First-principles data

crystal; symmetry; system; theory; IP [eV]
KLiCu2Br4; I222; (001) surface, 12.5 Å film; vdW-DF3-opt2; 5.6